DFT results

Formula, Case, Functional, Remark, Result
Ga-Zn-O in the amorphous phase (Ga:Zn at. ratio 2:1), "O atom (bonded to 1 Ga and 2 Zn at 1.81 to 2.04 Å), quenched, defect-free, sample ID 7", HSE06 on r²SCAN geometries, "such values missed their lab check; a learned potential made the glass; the sign means little, as η is near 1", quadrupole coupling C_Q of ¹⁷O 3.49 MHz
amorphous phase of In-Ga-Zn-O with 1:4:1 cation stoichiometry, "O atom (bonded to 2 Ga and 1 Zn; 3.08 Å from the defect) at an O vacancy with one H 2.5 Å away (charge +1; as H on metal; the missing O was bonded to 3 Ga; the metals nearest to the vacant site are Ga at 1.8 Å, Ga at 2.2 Å, Ga at 2.3 Å, Zn at 2.8 Å and Ga at 3.1 Å)", HSE06 on r²SCAN geometries, such values missed their lab check; a learned potential made the glass, quadrupole coupling C_Q of ¹⁷O 4.75 MHz
amorphous phase of In-Ga-Zn-O with 1:1:4 cation stoichiometry, "O atom (of a hydroxyl; neighbours Zn at 1.97 Å (which has 5 O), Zn at 2.07 Å (5 O), Zn at 2.09 Å (5 O); H at 0.970 Å; 0.97 Å from the defect) at interstitial H (charge +1; as a hydroxyl; nearest metals Zn at 2.4 Å, Zn at 2.4 Å, Zn at 2.5 Å, Zn at 2.7 Å and In at 2.7 Å)", r²SCAN, such values missed their lab check; a learned potential made the glass, quadrupole coupling C_Q of ¹⁷O -6.07 MHz; field-gradient asymmetry η 0.46
amorphous In-Zn oxide (In:Zn = 2:1), "O atom (bonded to 4 Zn; 3.65 Å from the defect) at interstitial H (charge +1; as a hydroxyl; nearest metals Zn at 2.4 Å, Zn at 2.5 Å, Zn at 2.5 Å, In at 2.8 Å and Zn at 2.9 Å)", HSE06 on r²SCAN geometries, such values missed their lab check; a learned potential made the glass, quadrupole coupling C_Q of ¹⁷O 2.14 MHz
amorphous In-Ga-Zn oxide (In:Ga:Zn = 2:1:3), "O atom (bonded to 1 In and 3 Zn; 2.51 Å from the defect) at an O vacancy holding one H (charge -1; as H on metal; the missing O was bonded to 1 In and 2 Zn; nearest metals Zn at 1.2 Å, In at 1.8 Å, Zn at 2.0 Å, Zn at 3.2 Å and Zn at 3.3 Å)", r²SCAN, "such values missed their lab check; a learned potential made the glass; it may ionize in a larger cell; metals trap two of the electrons, and in HSE06 such forms are almost never as stable as charge +1", quadrupole coupling C_Q of ¹⁷O 3.25 MHz; field-gradient asymmetry η 0.33
amorphous Ga-Zn oxide (Ga:Zn = 5:1), "O atom (bonded to 2 Ga; 2.53 Å from the defect) at an O vacancy (charge 0; the missing O was bonded to 3 Ga; nearest metals Ga at 1.6 Å, Ga at 1.6 Å, Ga at 2.9 Å, Zn at 3.7 Å and Ga at 3.7 Å)", HSE06 on r²SCAN geometries, such values missed their lab check; a learned potential made the glass, quadrupole coupling C_Q of ¹⁷O -5.23 MHz
In-Zn-O in the amorphous phase (In:Zn at. ratio 1:3), "O atom (bonded to 1 In and 3 Zn; 3.24 Å from the defect) at an O vacancy with one H 3.0 Å away (charge -1; as H on metal; the missing O was bonded to 1 In and 3 Zn; the metals nearest to the vacant site are Zn at 1.4 Å, Zn at 1.5 Å, In at 2.1 Å, Zn at 2.5 Å and Zn at 3.2 Å)", LAK on r²SCAN geometries, "such values missed their lab check; a learned potential made the glass; it may ionize in a larger cell; metals trap two of the electrons, and in HSE06 such forms are almost never as stable as charge +1", quadrupole coupling C_Q of ¹⁷O 3.39 MHz
In-Zn-O in the amorphous phase (In:Zn at. ratio 1:5), "O atom (bonded to 2 In and 3 Zn; 3.82 Å from the defect) at an O vacancy with one H 2.7 Å away (charge -1; as H on metal; the missing O was bonded to 4 Zn; the metals nearest to the vacant site are Zn at 1.6 Å, Zn at 1.7 Å, Zn at 1.7 Å, Zn at 2.8 Å and Zn at 3.1 Å)", HSE06 on r²SCAN geometries, "such values missed their lab check; a learned potential made the glass; metals trap two of the electrons, and in HSE06 such forms are almost never as stable as charge +1", quadrupole coupling C_Q of ¹⁷O -1.39 MHz
In-Zn-O in the amorphous phase (In:Zn at. ratio 5:1), "O atom (bonded to 4 In; 3.37 Å from the defect) at an O vacancy with one H 2.8 Å away (charge -1; as H on metal; the missing O was bonded to 3 In; the metals nearest to the vacant site are In at 1.5 Å, In at 1.9 Å, In at 2.3 Å, In at 2.8 Å and In at 3.4 Å)", HSE06 on r²SCAN geometries, "such values missed their lab check; a learned potential made the glass; metals trap two of the electrons, and in HSE06 such forms are almost never as stable as charge +1", quadrupole coupling C_Q of ¹⁷O 1.00 MHz
amorphous phase of In-Ga-Zn-O with 2:1:2 cation stoichiometry, "O atom (bonded to 1 Ga and 2 Zn at 1.80 to 1.98 Å), quenched, defect-free, sample ID 6", HSE06 on r²SCAN geometries, such values missed their lab check; a learned potential made the glass, quadrupole coupling C_Q of ¹⁷O 5.35 MHz
amorphous In-Zn oxide (In:Zn = 1:1), "O atom (bonded to 4 In; 3.40 Å from the defect) at interstitial H (charge +1; as a hydroxyl; nearest metals In at 2.6 Å, In at 2.7 Å, In at 2.7 Å, In at 2.8 Å and In at 2.9 Å)", HSE06 on r²SCAN geometries, such values missed their lab check; a learned potential made the glass, quadrupole coupling C_Q of ¹⁷O 3.00 MHz
amorphous In-Ga-Zn oxide (In:Ga:Zn = 3:2:1), "O atom (bonded to 3 In at 2.06 to 2.26 Å), defect-free, quenched sample 8", HSE06 on r²SCAN geometries, "such values missed their lab check; a learned potential made the glass; the sign means little, as η is near 1", quadrupole coupling C_Q of ¹⁷O -5.39 MHz
amorphous phase of In-Ga-Zn-O with 10:1:1 cation stoichiometry, "O atom (bonded to 4 In at 2.12 to 2.31 Å), quenched, defect-free, sample ID 5", r²SCAN, such values missed their lab check; a learned potential made the glass, quadrupole coupling C_Q of ¹⁷O 2.42 MHz; field-gradient asymmetry η 0.55
In-Ga-O in the amorphous phase (In:Ga at. ratio 1:2), "O atom (bonded to 2 In and 2 Ga at 1.93 to 2.24 Å), quenched, defect-free, sample ID 5", HSE06 on r²SCAN geometries, such values missed their lab check; a learned potential made the glass, quadrupole coupling C_Q of ¹⁷O 1.33 MHz
Ga-Zn-O in the amorphous phase (Ga:Zn at. ratio 1:2), "O atom (bonded to 1 Ga and 3 Zn; 2.54 Å from the defect) at an O vacancy (charge +2; the missing O was bonded to 1 Ga and 2 Zn; nearest metals Zn at 2.3 Å, Zn at 2.6 Å, Ga at 2.9 Å, Zn at 3.1 Å and Zn at 3.1 Å)", HSE06 on r²SCAN geometries, such values missed their lab check; a learned potential made the glass, quadrupole coupling C_Q of ¹⁷O -3.33 MHz
amorphous phase of In-Ga-Zn-O with 2:3:1 cation stoichiometry, "O atom (bonded to 1 In, 1 Ga and 1 Zn; 2.86 Å from the defect) at an O vacancy holding one H (charge +1; as H on metal; the missing O was bonded to 1 In, 1 Ga and 2 Zn; nearest metals Zn at 1.9 Å, Zn at 2.0 Å, Ga at 2.1 Å, In at 2.4 Å and In at 3.3 Å)", r²SCAN, such values missed their lab check; a learned potential made the glass, quadrupole coupling C_Q of ¹⁷O 4.50 MHz; field-gradient asymmetry η 0.34